crystal; space group; case; measured; method; remark; result
HgZnCd3STe4; P1; -; -; DFT-r2SCAN; -; "density 6.019 g/cm³; mean distance to the nearest neighbour 2.607 Å; mean distance from Zn to its 4 nearest neighbours 2.584 Å; mean distance from Cd to its 4 nearest neighbours 2.771 Å"
WAl5; P6322; Nb_{W} defect, 1 in 6; -; SCAN+rVV10; doubtful: it includes the strain energy of another functional's geometry; substitution energy -0.66 eV
KHoS2; R-3m; (11-20)-oriented surface, 6.0 Å film; -; DFT-PBEsol; not the ground state; largest spin moment on one atom 3.784 μB
Ag3In7Sn2; P3m1; In_{Sn} (q = 0) defect (next to 3 Ag, 3 In and 6 Sn), 36-atom cell, from the pure elements; -; N12; doubtful: it includes the strain energy of another functional's geometry; defect formation energy 0.22 eV
BaZnCO3F2; P63/m; B_{C} defect, 25% B; -; DFT-HSE06; -; "calculated widest gap near the Fermi level 5.340 eV; calculated gap between filled and empty levels 1.220 eV; net spin moment of the cell 1 μB; largest spin moment on one atom 0.231 μB"
MgPt5As; P4/mmm; Cd_{Mg} defect, 1 in 4; -; DFT-r2SCAN; -; "lattice constant a 3.961 Å; lattice constant c 7.150 Å; mean distance from the doped site to its 12 nearest neighbours 2.840 Å; change in volume per atom 0.902 %"
double perovskite Ba2EuSbO6; -; -; -; DFT-PBEsol; -; "density of states within about 0.4 eV of the Fermi level 0.644 states/eV per atom; spin polarisation near the Fermi level 100 %; largest spin moment on one atom 5.986 μB"
Zr6NbAu; C2/m; Ga_{Au} defect, 1 in 4; -; DFT-PBEsol; doubtful; substitution energy -0.23 eV
CsCaBr3; Cmcm; (110)-oriented surface, 12.4 Å film; -; DFT-PBEsol; -; surface energy 0.24 J/m2
Zr3TiO8; P-43m; Nb_{Ti} defect, 1 in 4; -; r2SCAN+D3(BJ); -; net spin moment of the cell 1 μB
Ir4Rh5; I4/mmm; (110)-oriented surface, 11.4 Å film; -; DFT-HSE06; -; density of states within about 0.2 eV of the Fermi level 0.842 states/eV per atom
SrMoO4; P21/c; (001)-oriented surface, 7.0 Å film; -; DFT-HSE06; -; calculated band gap 5.62 eV
AgCu2AlS4; I-42m; Cd_{Al} defect, 1 in 4; -; DFT-PBEsol; -; substitution energy 2.19 eV
TeI4; P-1; -; -; rVV10; -; "lattice constant a 7.126 Å; lattice constant b 7.252 Å; lattice constant c 8.473 Å"
Nb5CrRuPd; Pmm2; -; -; PET-OMat-S (machine-learned potential); -; energy of formation -0.07 eV/atom
Ba2Au3Ge; Pmm2; neutral Ba vacancy (next to 8 Au and 4 Ge), 24-atom cell, from the pure elements; -; DFT-r2SCAN; -; defect formation energy 3.37 eV
MnIrCoAl; F-43m; V_{Al} (q = 0) defect, 32-atom cell; -; TM; -; "density of states within about 0.4 eV of the Fermi level 0.703 states/eV per atom; spin polarisation near the Fermi level 67.25 %; net spin moment of the cell 29.27 μB; largest spin moment on one atom 3.011 μB"
Zr3HfTi2Ge2P; Amm2; -; -; DFT (LDA); doubtful: it includes the strain energy of another functional's geometry; energy of mixing from Zr3Ti3Ge2P and Zr3Hf3Ge2P in the P-62m structure 7.675 meV/atom
ZrAgAl; Cmcm; -; -; PET-OMAD-S (machine-learned potential); without LO-TO splitting; top optical phonon 421 cm-1
C49 TiSi2; Cmcm; (110)-oriented surface, 17.0 Å film; -; DFT-r2SCAN; -; density of states within about 0.2 eV of the Fermi level 0.316 states/eV per atom
Ru3CoAl4; I4/mmm; (100)-oriented surface, 6.2 Å film; -; r2SCAN+rVV10; -; "density of states within about 0.2 eV of the Fermi level 0.509 states/eV per atom; spin polarisation near the Fermi level -13.85 %; largest spin moment on one atom 1.709 μB"
Hf2MnIn; P4/mmm; -; -; DFT-PBEsol; -; energy of formation -0.23 eV/atom
MoO2; Fm-3m; (111)-oriented surface, 8.5 Å film; -; DFT-PBEsol; -; largest spin moment on one atom 1.386 μB
Ta2Co5NiAl4; I4/mmm; -; -; TM; -; density of states within about 0.4 eV of the Fermi level 0.573 states/eV per atom
Ta4WCr; P4/mmm; -; -; OFR2; -; density of states within about 0.2 eV of the Fermi level 1.068 states/eV per atom
LiRhSe2; P-3m1; (10-10)-oriented surface, 6.5 Å film; -; DFT-r2SCAN; -; ionization energy 5.58 eV
LuScS2Br2; Pmm2; two-dimensional crystal, 1 layer; -; MS-B86bl; -; mean electron mass 1.03 m_e
β-V2O5; P21/m; Ag_{V} defect (4-fold site), 1 in 8; undoped V2O5 (Pmmn): band gap = 2.35 eV; HSE06+D3(BJ); -; "calculated widest gap near the Fermi level 2.185 eV; calculated gap between filled and empty levels 2.185 eV"
Ti5Si3; I4/mcm; Sn_{Si} defect (10-fold site), 1 in 12; -; DFT-r2SCAN; -; "lattice constant a 6.571 Å; lattice constant c 11.57 Å; mean distance from the doped site to its 10 nearest neighbours 2.833 Å; change in volume per atom 2.026 %"
Cs3Au2Br; P4/mmm; (101) surface, 8.0 Å film; -; DFT-HSE06; -; calculated smallest direct gap 1.806 eV
MnFe3Co; Cm; -; -; MACE-MPA-0 (machine-learned potential); -; bulk modulus 152 GPa
SnS2; R-3m; Ti_{Sn} defect (site 1 of 2), 1 in 12; SnS2 (P-3m1): band gap = 2.1 eV (n-type); r2SCAN+rVV10; -; "calculated widest gap near the Fermi level 0.758 eV; calculated gap between filled and empty levels 0.758 eV"